DFT results

Task: estimate the DFT-PBEsol result for Hf4C2TeSe in R3m, rhombohedral (1 + 1 superlattice).
Answer: density of states N(E) averaged over approximately EF ± 0.4 eV 0.168 states/eV per atom